Computed values

P4/mmm TiAlN2(001) [rock salt (100)] on Pmn21 Ag3AsS4(010); r2SCAN+rVV10 (remark: this method failed a lab check: work of separation); interface separation energy 1.72 J m⁻²
1T-PdTe₂ (0001)/β-Mo₂N (001) interface; r2SCAN+rVV10; interface separation energy 1.95 J m⁻²; shortest interfacial contact distance 2.77 Å; contact potential difference 1.11 eV
film of IrRh on a-HfO₂; DFT-r2SCAN (remark: a learned potential made the glass); electrode work function (WF) after interface cleavage 4.789 eV; work of separation W_sep without relaxation 1.745 J m⁻²
AlN (0001) with a NbGe₂ overlayer; DFT-r2SCAN; γ_int 2.49 J m⁻²